orthorhombic Ba2SrSnTe4 (Amm2, #38) / PET-OMAD-S (machine-learned potential) / volume 38.4 Å³ per atom
tetragonal FePtNi2 (I4/mmm, #139), neutral iron vacancy defect (v_Fe), 32-atom simulation cell / DFT-HSE06 / maximum atom-resolved spin moment 3.531 μB
monoclinic Ti2HfMoC4 (C2/m, #12), (010) face, film 7.7 angstroms in thickness / DFT-r2SCAN / WF 3.75 eV
CoTeBr (Pmmn), sheet, 1 layer / DFT (LDA) / WF 5.88 eV
AgZn4 (Immm), (001) surface, 20.4 Å film / DFT-PBEsol / density of states N(E) averaged over approximately E_F ± 0.2 eV 0.340 states/eV per atom
orthorhombic ZrTi5NbBi (Amm2, #38) / DFT-PBEsol / volume 18.2 Å³ per atom
ReSi5N8 (P1), far pair / DFT-r2SCAN (remark: doubtful) / theoretical maximum bandgap in the neighbourhood of the Fermi energy 1.405 eV
hexagonal MgScAu2Si2 (P-6m2, #187) / DFT-PBEsol / wavenumber of the lowest-lying optical phonon at the Brillouin zone centre (negative if imaginary) 77.91 cm⁻¹
PdAl3 (P21/m), Si substituting for Al (3-fold site), 1 in 36 / DFT-PBEsol / substitution energy E_sub 0.98 eV
tetragonal RuPt6Pd (P4/mmm, #123), neutral platinum vacancy defect (v_Pt) (next to 8 Pt and 4 Ru), 32-atom supercell, referenced to the pure elements / DFT-r2SCAN / E_form 0.63 eV
tetragonal MnAlSi (I4mm, #107), bismuth at the silicon position (Bi_Si), sublattice concentration 1/16 / N12-SX (remark: doubtful) / total magnetic moment per cell 0.250 μB / maximum atom-resolved spin moment 0.082 μB
orthorhombic Cs2KMoBr3Cl3 (Fmm2, #42) / revTPSS (remark: doubtful: it includes the strain energy of another functional's geometry) / ΔH_mix relative to Cs2KMoBr6 (Fm-3m) and Cs2KMoCl6 (Fm-3m) 73.24 meV per atom